compound, case, functional, remark, quadrupole coupling C_Q of ¹⁷O [MHz]
amorphous InGaZnO4 cooled from the melt at 270 K/ps, "O atom (bonded to 1 In, 1 Ga and 2 Zn; 3.67 Å from the defect) at an O vacancy (charge 0; the missing O was bonded to 1 In and 2 Zn; nearest metals Zn at 1.7 Å, Zn at 1.7 Å, In at 2.5 Å, Ga at 3.6 Å and Zn at 3.6 Å)", HSE06 on r2SCAN geometries, such values missed their lab check; a learned potential made the glass, -1.44